Calculated properties

According to r²SCAN, a (111)-oriented Heusler Pd2TiIn surface (terminated by half a plane of In, with Pd beneath) has an outward displacement of the outermost In atoms relative to the slab centre of -0.13 Å.
According to r2SCAN+rVV10, a (10-10)-oriented La3ZrSb5 surface (P63/mcm, No. 193) (La-terminated, with Sb beneath) has an outward displacement of the outermost La atoms relative to the slab centre of -0.25 Å.
At the r²SCAN level, a (0001)-oriented SnTa3S6 surface (P63/mcm, No. 193) (terminated by half a plane of Sn, with 3 S beneath) shows an outward displacement of the outermost Sn atoms relative to the slab centre of -0.44 Å.
According to r2SCAN+rVV10, a (11-20)-oriented cadmium monosulfide surface (R3m, No. 160) (CdS-terminated, with CdS beneath) has an outward displacement of the outermost Cd atoms relative to the slab centre of -0.45 Å and an outward displacement of the outermost S atoms relative to the slab centre of 0.16 Å.
According to r²SCAN, a (100)-oriented ditantalum silicide surface (I4/mcm, No. 140) (terminated by half a plane of Si, with Ta beneath) has an outward displacement of the outermost Si atoms relative to the slab centre of -0.05 Å.
According to r²SCAN, a (001)-oriented LaRh surface (Cmcm, No. 63) (LaRh-terminated, with LaRh beneath) has an outward displacement of the outermost La atoms relative to the slab centre of -0.02 Å and an outward displacement of the outermost Rh atoms relative to the slab centre of -0.14 Å.
At the r2SCAN+rVV10 level, a (001)-oriented CaSn2F6 surface (P-1, No. 2) (F-terminated, with Sn beneath) shows an outward displacement of the outermost F atoms relative to the slab centre of -0.07 Å.
At the r²SCAN level, the (121) surface of GdScO3 (Pnma) (ending in O over 2 O, O and O) shows an outward displacement of the outermost O atoms relative to the slab centre of -0.17 Å.
At the r²SCAN level, the (100) surface of MnNi2Al3 (P4/mmm) (ending in half a plane of Al over MnNi2) shows an outward displacement of the outermost Al atoms relative to the slab centre of -0.06 Å.
At the r²SCAN level, the (101) surface of Lu2Si2O7 (P43212) (ending in O over O) shows an outward displacement of the outermost O atoms relative to the slab centre of -0.08 Å.
At the r²SCAN level, a (110)-oriented ZrPd2 surface (I4/mmm, No. 139) (ZrPd2-terminated, with ZrPd2 beneath) shows an outward displacement of the outermost Pd atoms relative to the slab centre of -0.11 Å and an outward displacement of the outermost Zr atoms relative to the slab centre of -0.06 Å.
According to r2SCAN+rVV10, a (001)-oriented ZnIn2SeS3 surface (P2/m, No. 10) (Se-terminated, with S beneath) has an outward displacement of the outermost Se atoms relative to the slab centre of 0.02 Å.